r2SCAN+rVV10 gives nickel incorporated on the rhodium sublattice in La6RhCo (space group R-3, No. 148) (1 in 4) (remark: doubtful: this method may have relaxed the cell to another structure than the given one) a substitution energy of 1.13 eV.
GGA-PBEsol gives Co4PtNi (space group Pmm2, No. 25) a volume per atom of 11.3 Å³/atom.
r²SCAN gives cadmium incorporated on the thallium sublattice in MgTlF3 fluoroperovskite (1 in 8) a computed maximum bandgap in the neighbourhood of the Fermi energy of 2.222 eV and a computed energy separation between the highest filled and lowest empty states of 0.650 eV.
GGA-PBEsol predicts that Mg3Cu8In (space group Cm, No. 8) has a lattice constant a of 8.504 Å, a b-axis lattice constant of 4.901 Å and a cell length c of 8.528 Å.
GGA-PBEsol gives iron incorporated on the manganese sublattice in RbK2Mn2F7 (space group I4/mmm, No. 139) (1 in 4) (remark: not the ground state) a substitution energy of 1.28 eV.
GGA-PBEsol predicts that PdSnS (space group Pca2_1, No. 29) (remark: without LO-TO splitting) has a maximum zone-center phonon frequency (no LO-TO splitting) of 314 cm^-1.
MS0 gives the (001) face of MgSi2O5 (space group Cmcm, No. 63) (14.4 Å film) a computed direct gap E_g,dir of 4.137 eV.
HSE06 predicts that a neutral Ba-on-In antisite in Ba2SrIn (space group P4mm) (32-atom cell) has a D(E) averaged from about 0.4 eV below to about 0.4 eV above E_F of 1.008 states/eV per atom.
HSE06+BSE predicts that MgC2 (space group C2/m) has a binding energy of the lowest Q = 0 exciton of 0.671 eV and a 589 nm refractive index with excitonic contributions included of 2.182.
TM predicts that a neutral Ge vacancy (site 2 of 2) in ZrGe5N8 (space group I-4) (28-atom cell, from the pure elements) (remark: doubtful: it includes the strain energy of another functional's geometry) has a formation energy E_f of 5.86 eV.
HSE06 gives Ge substituting for Si in chalcopyrite ZnSiAs2 (space group I-42d) (1 in 8) (remark: doubtful: it includes the strain energy of another functional's geometry) a substitution energy of 0.19 eV.
LDA gives the (110) face of TaPt (space group P4/nmm, No. 129) (11.8 Å film) (remark: doubtful: it includes the strain energy of another functional's geometry) a surface formation energy of 2.54 J/m^2.
SOGGA gives In3AlAs2Sb2 (space group R3m, No. 160) a second-order elastic constant C33 of 95.95 GPa, a second-order elastic constant C44 of 21.03 GPa, a ν (Hill average) of 0.310 and a theoretical Vickers hardness (H_v, empirical model) of 3.407 GPa.
PET-OMAD-S (machine-learned potential) predicts that the (100) surface of Sr4CaS5 (space group I4/mmm) (4.2 Å film) has a surface formation energy of 0.74 J/m^2.
r²SCAN predicts that the (110) face of SrAsH (space group P2_1/m, No. 11) (15.8 Å film) has a surface formation energy of 0.37 J/m^2.
B1WC gives SbTe (space group P-3m1) (remark: doubtful) a computed maximum bandgap in the neighbourhood of the Fermi energy of 0.320 eV and a computed energy separation between the highest filled and lowest empty states of 0.320 eV.